First-principles data

optB86b-vdW on r2SCAN geometries gives solute Mg atoms in AuAl<sub>2</sub> (Fm-3m) (chemical potentials bounded by the elemental phases or spontaneous vacancy formation, competing compounds not considered) (remark: the same calculation in r2SCAN missed its lab check) a Q (V_Al mechanism, equilibrium, Au-rich, from the most stable site) of 1.98 eV and an equilibrium activation energy Q for diffusion via Al vacancies in the Al-rich limit, measured from its lowest-energy site of 2.64 eV. harmonic transition-state theory on r2SCAN+rVV10//rev-vdW-DF2 predicts that the reaction Al(C2H5)3* → Al(C2H5)2* + C2H5* on Al-terminated θ-CuAl2(001) precovered with 6.2 C2H5 per nm² (1.46 nm² cell) (remark: the same calculation in rev-vdW-DF2 missed its lab check on clean surfaces' barriers; the surface itself rearranges; the layer has a lower arrangement that the search missed; the layer rearranges into a higher form than its reference, and a lower one may exist; may be too fast, as any rise to the separated fragments isn't counted) has a log₁₀ of the forward rate constant k<sub>f</sub> (s⁻¹) at 200 °C of -10.5, a log₁₀ of the forward rate constant k<sub>f</sub> (s⁻¹) at 300 °C of -7.2 and a log₁₀ of the forward rate constant k<sub>f</sub> (s⁻¹) at 400 °C of -4.9. r2SCAN gives an O atom (bonded to 2 In and 2 Zn; 3.94 Å from the defect) at an O vacancy holding two H (charge +2; as one H on metal and a hydroxyl; the missing O was bonded to 2 In, 1 Ga and 1 Zn; nearest metals In at 2.2 Å, Zn at 2.2 Å, In at 2.3 Å, Ga at 2.3 Å and In at 3.4 Å) in amorphous 5:1:3 indium-gallium-zinc oxide (remark: not checked against measurements; a learned potential made the glass; without the cell's charged background, about 0.2 eV higher per unit of positive charge; with the core hole its sign may differ) an O 1s binding energy shift in the initial-state approximation, relative to the O mean in the pristine film of 0.28 eV and an initial-state O 1s core-level shift (CLS) from the same atom's binding energy in the pristine structure of 0.03 eV. HSE06 ΔSCF on r2SCAN geometries gives a substitutional silver impurity at the cadmium site in zinc-blende CdTe (F-43m) (charge -1, atom: Cd with 4 Te at 2.80 to 2.85 Å, 4.6 Å from the defect) (remark: such values missed their lab check, which had only other elements) a Cd 3d core-level binding energy shift from the defect-free crystal of -0.32 eV.